DFT results

| Formula | Symmetry | Method | Remark | ΔH_mix relative to Hf3In (P63/mmc) and Hf3Pb (P63/mmc) [meV atom⁻¹] |
|---|---|---|---|---|
| Hf6InPb | P-6m2 | LDA | doubtful: the cell and its end members may not have kept one structure | -3.832 |